DFT results

r2SCAN predicts that Mg solute at the Σ13 (510)/[001] symmetrical tilt grain boundary of fcc Cu (Γ = 1/0.98 atoms/nm²) (remark: this method missed its lab check) has a minimum segregation energy over all sites, relative to a substitutional site in bulk Cu (negative if bound) of -1.03 eV.